{"compound": "Mg8Bi", "space_group": "I4/mmm", "system": "(001) surface, 8.9 Å film", "method": "r2SCAN meta-GGA", "work function [eV]": 3.8}
{"compound": "Hf5Se6Te4", "system": "Bi substituting for Te (site 3 of 4) in a sheet, 1 in 8", "method": "DFT (PBEsol)", "work function [eV]": 5.0}
{"compound": "ScHfAu4", "system": "(010) film, about 9 Å thick ({100} on the underlying tetragonal axes), with Hg for the outermost Au", "method": "HSE06 hybrid DFT", "work function [eV]": 4.0}
{"compound": "AuBiIn₂Sn(11-20) surface", "space_group": "P3m1, #156", "system": "6.8 Å film", "method": "r²SCAN+SOC", "work function [eV]": 4.0}
{"compound": "Au₃InSb₂(110) surface", "space_group": "I4/mmm, #139", "system": "5.6 Å film", "method": "r2SCAN meta-GGA", "work function [eV]": 4.5}
{"compound": "CaYS2", "system": "(110) film, about 11 Å thick ({100} on the underlying cubic axes)", "method": "r2SCAN meta-GGA", "remark": "doubtful", "work function [eV]": 1.9}
{"compound": "Mn₃Ni(0001) surface", "space_group": "P6₃/mmc, #194", "system": "7.8 Å film", "method": "r2SCAN meta-GGA", "work function [eV]": 5.3}
{"compound": "SrIrIn2", "system": "(001) film, about 8 Å thick, with Al for the outermost In", "method": "DFT (PBEsol)", "remark": "doubtful", "work function [eV]": 3.8}
{"compound": "Ru₁₂W(001) surface", "space_group": "Im-3, #204", "system": "3.6 Å film", "method": "HSE06 hybrid DFT", "work function [eV]": 4.7}
{"compound": "Cu₂GaZr(110) surface", "space_group": "Fm-3m, #225", "system": "6.5 Å film", "method": "r²SCAN+SOC", "work function [eV]": 4.4}
{"compound": "IrNi₄(101) surface", "space_group": "I4/m, #87", "system": "9.0 Å film", "method": "optPBE-vdW", "work function [eV]": 5.0}
{"compound": "OSc₃Sn(100) surface", "space_group": "P4/mbm, #127", "system": "6.2 Å film", "method": "r2SCAN meta-GGA", "work function [eV]": 2.7}
{"compound": "Ni₃Pt₄Ta₂", "system": "(001)-oriented slab, about 8 Å thick (on the ordered crystal's own axes), with Cu for the outermost Ni", "method": "DFT (PBEsol)", "work function [eV]": 5.0}
{"compound": "AuInMg(110) surface", "space_group": "F-43m, #216", "system": "6.8 Å film", "method": "r2SCAN meta-GGA", "work function [eV]": 4.1}
{"compound": "MoAl", "space_group": "Fd-3m", "system": "(110) surface, 4.4 Å film", "method": "HSE06 hybrid DFT", "work function [eV]": 4.6}
{"compound": "Se₄TaW", "space_group": "Pmma, #51", "system": "free-standing 2D crystal, 2 layers", "method": "DFT-LDA", "work function [eV]": 5.7}
{"compound": "CaMgCu", "space_group": "P4/nmm", "system": "(100) surface, 8.5 Å film", "method": "r²SCAN+D3(BJ)", "work function [eV]": 3.2}
{"compound": "MgMnZn₆(010) surface", "space_group": "Amm2, #38", "system": "4.1 Å film", "method": "BEEF-vdW", "work function [eV]": 4.3}
{"compound": "As₄CuPdSr₂", "system": "(110)-oriented slab, about 8 Å thick (on the ordered crystal's own axes), with Ni for the outermost Pd", "method": "BEEF-vdW", "work function [eV]": 3.9}
{"compound": "AgCu₂Mg(100) surface", "space_group": "I-4m2, #119", "system": "7.7 Å film", "method": "HSE06 hybrid DFT", "work function [eV]": 3.9}
{"compound": "RuTi₃Zn₂", "system": "(101)-oriented slab, about 9 Å thick ({310} on the underlying cubic axes), with Nb for the outermost Ti", "method": "r2SCAN meta-GGA", "work function [eV]": 4.0}
{"compound": "Au₃La₃Pd₂(010) surface", "space_group": "Cmcm, #63", "system": "10.5 Å film", "method": "r2SCAN meta-GGA", "work function [eV]": 2.8}
{"compound": "Fe₄MnNi₂Pt(010) surface", "space_group": "Cm, #8", "system": "6.8 Å film", "method": "DFT (PBEsol)", "work function [eV]": 4.3}
{"compound": "Cu₂Hf₃Rh", "system": "(110)-oriented slab, about 9 Å thick ({110} on the underlying cubic axes), with Ag for the outermost Cu", "method": "HSE06 hybrid DFT", "work function [eV]": 4.2}